We ran rev-vdW-DF2 on the reaction CuCl* + Zn* → ZnCl* + Cu* on Cu(111) (remark: the saddle is only one stage's, and another may be higher; DFT didn't follow the whole path) and found that its length of the breaking Cu-Cl bond in the transition state is 2.10 angstrom, its chlorine-zinc distance in the activated complex (bond being formed) is 4.17 angstrom, its abs(ν_imag) at the TS, rigid slab is 27 cm^-1, its net atomic Bader charges summed over the adsorbate in the transition state is -0.04 e and its change in forward activation energy on including zero-point energy is 0.00 eV. When the reaction CuCl* → Cu* + Cl* on Al-terminated θ-CuAl2(001) precovered with 15.7 Al per nm² (1.46 nm² cell) is calculated with rev-vdW-DF2 (remark: the surface itself rearranges), the length of the breaking Cu-Cl bond in the transition state is 2.92 angstrom, the abs(ν_imag) at the TS, rigid slab is 42 cm^-1, the net atomic Bader charges summed over the adsorbate in the transition state is -2.24 e and the change in forward activation energy on including zero-point energy is 0.00 eV.